Calculated properties

Crystal; Space group; Method; Remark; ω_max(Γ) [cm⁻¹]
In2AlSb3; I-4m2; DFT (PBEsol); without LO-TO splitting; 304